Simulation summary

the Li3NiIr5Zn(100) surface (Cm) (spin-unpolarized) was studied in PBEsol, where its surface energy equals 1.69 J m⁻².
Within r2SCAN+rVV10, SmHgMo2O8 (P-1) is found to have a volume of 15.7 Å³/atom.